Calculated properties

| Crystal | Symmetry | Case | Method | Remark | Result |
|---|---|---|---|---|---|
| tin cadmium zinc oxide SnCdZn₂O₄ | No. 156 | - | DFT (PBE) | doubtful | average DOS within approximately ±0.2 eV of the Fermi level 0.055 states/eV per atom |
| sodium molybdenum oxide NaMoO₂ | No. 166 | - | optB88-vdW+U | - | average DOS within approximately ±0.2 eV of the Fermi level 0.284 states/eV per atom; mean Fermi speed 6.115 10⁵ m/s |
| tin molybdenum telluride SnMoTe₄ | No. 10 | - | r2SCAN meta-GGA | - | average DOS within approximately ±0.2 eV of the Fermi level 0.597 states/eV per atom |
| YHf2Zr | Pmm2 | +3.6% uniaxial strain along [001] | DFT (PBE) | - | average DOS within approximately ±0.2 eV of the Fermi level 0.910 states/eV per atom; mean Fermi speed 2.727 10⁵ m/s; energy relative to the unstrained structure 10.96 meV atom⁻¹; uniaxial stress σ (positive in tension) 3.785 GPa |
| strontium niobium ruthenium oxide Sr₂NbRuO₆ | No. 87 | - | DFT (PBEsol) | - | average DOS within approximately ±0.2 eV of the Fermi level 0.347 states/eV per atom; spin polarization near EF -64.91 %; highest spin magnetic moment among all atomic sites 0.749 μB |
| Mg-Ni-Ga compound Mg₂Ni₃Ga | No. 166 | +4.5% strain along [11̄00], no Poisson relaxation | DFT (PBEsol) | - | average DOS within approximately ±0.2 eV of the Fermi level 0.481 states/eV per atom; energy relative to the unstrained structure 16.46 meV atom⁻¹; uniaxial stress σ (positive in tension) 8.486 GPa |
| TaV₂ Laves phase | No. 227 | under biaxial strain of +2.4% in the (001) plane | DFT (PBE) | - | average DOS within approximately ±0.2 eV of the Fermi level 1.272 states/eV per atom; energy relative to the unstrained structure 9.794 meV atom⁻¹; mean in-plane stress σ∥ (positive = tensile) 4.724 GPa |
| NbAl2 | Fm-3m | - | DFT (PBE) | - | average DOS within approximately ±0.2 eV of the Fermi level 1.106 states/eV per atom |